scalar-relativistic PBE0 predicts that a free pair of neutral chlorine and ruthenium atoms (lowest state found, referenced to the free atoms) (remark: not checked against measurements) has a potential energy of interaction with the atoms 0.25 Å apart of 8042.0 eV, a potential energy of interaction with the atoms 0.3 Å apart of 5319.4 eV, a potential energy of interaction with the atoms 0.35 Å apart of 3702.1 eV, a potential energy of interaction with the atoms 0.4 Å apart of 2583.0 eV, a potential energy of interaction with the atoms 0.45 Å apart of 1844.4 eV and a potential energy of interaction with the atoms 0.5 Å apart of 1355.3 eV. scalar-relativistic Hartree-Fock gives a free pair of neutral silver and lead atoms (lowest state found, referenced to the free atoms) (remark: not checked against measurements; lacks spin-orbit coupling, which matters here) a potential energy of interaction with the atoms 2 Å apart of 4.394 eV, a potential energy of interaction with the atoms 2.2 Å apart of 1.537 eV and a potential energy of interaction with the atoms 2.4 Å apart of 0.301 eV. scalar-relativistic ωB97M-V gives a free pair of neutral sulfur and barium atoms (lowest state found, referenced to the free atoms) (remark: not checked against measurements) a potential energy of interaction with the atoms 1.2 Å apart of 78.69 eV, a potential energy of interaction with the atoms 1.3 Å apart of 52.66 eV, a potential energy of interaction with the atoms 1.4 Å apart of 34.30 eV, a potential energy of interaction with the atoms 1.5 Å apart of 22.00 eV, a potential energy of interaction with the atoms 1.6 Å apart of 13.67 eV and a potential energy of interaction with the atoms 1.8 Å apart of 3.812 eV. scalar-relativistic Hartree-Fock gives a free pair of neutral helium and silicon atoms (lowest state found, referenced to the free atoms) (remark: not checked against measurements) a potential energy of interaction with the atoms 0.25 Å apart of 467.0 eV, a potential energy of interaction with the atoms 0.3 Å apart of 332.3 eV, a potential energy of interaction with the atoms 0.35 Å apart of 248.9 eV, a potential energy of interaction with the atoms 0.4 Å apart of 191.0 eV, a potential energy of interaction with the atoms 0.45 Å apart of 147.4 eV and a potential energy of interaction with the atoms 0.5 Å apart of 113.5 eV. scalar-relativistic PBE0 gives a free pair of neutral technetium and antimony atoms (lowest state found, referenced to the free atoms) (remark: not checked against measurements) a potential energy of interaction with the atoms 2.4 Å apart of -2.169 eV. scalar-relativistic PBE0 gives a free pair of neutral boron and platinum atoms (lowest state found, referenced to the free atoms) (remark: not checked against measurements; lacks spin-orbit coupling, which matters here) a potential energy of interaction with the atoms 0.8 Å apart of 116.4 eV, a potential energy of interaction with the atoms 0.9 Å apart of 66.02 eV, a potential energy of interaction with the atoms 1 Å apart of 36.59 eV, a potential energy of interaction with the atoms 1.1 Å apart of 19.10 eV, a potential energy of interaction with the atoms 1.2 Å apart of 8.533 eV and a potential energy of interaction with the atoms 1.3 Å apart of 2.111 eV. scalar-relativistic LDA predicts that an isolated pair of neutral Ge and Ta atoms (lowest electronic state found, relative to the separate atoms) (remark: not checked against measurements) has a potential energy of interaction with the atoms 0.35 Å apart of 8095.2 eV, a potential energy of interaction with the atoms 0.4 Å apart of 5471.1 eV, a potential energy of interaction with the atoms 0.45 Å apart of 3833.4 eV, a potential energy of interaction with the atoms 0.5 Å apart of 2754.3 eV, a potential energy of interaction with the atoms 0.6 Å apart of 1460.3 eV and a potential energy of interaction with the atoms 0.7 Å apart of 797.1 eV. scalar-relativistic LDA predicts that a free pair of neutral aluminum and iridium atoms (lowest state found, referenced to the free atoms) (remark: not checked against measurements) has a potential energy of interaction with the atoms 0.25 Å apart of 9375.1 eV, a potential energy of interaction with the atoms 0.3 Å apart of 5982.5 eV, a potential energy of interaction with the atoms 0.35 Å apart of 4013.5 eV, a potential energy of interaction with the atoms 0.4 Å apart of 2795.9 eV, a potential energy of interaction with the atoms 0.45 Å apart of 1990.1 eV and a potential energy of interaction with the atoms 0.5 Å apart of 1437.9 eV.